| Formula | Case | Functional | Remark | Principal ⁷⁷Se hyperfine value (smallest in size) [MHz] | Principal ⁷⁷Se hyperfine value (middle in size) [MHz] | Principal ⁷⁷Se hyperfine value (largest in size) [MHz] |
|---|---|---|---|---|---|---|
| cubic In2O3 | Se replacing O, charge +1, spin 1/2, about C1 symmetry, nucleus: Se with 1 O at 2.36 Å and 4 In at 2.42 to 2.90 Å, part of the defect and with the most spin | HSE06 | this charge is never the stable one; the isotropic part lacks core polarization; in a test radical the isotropic part was over 25% off the all-electron value | 163 | 165 | 835 |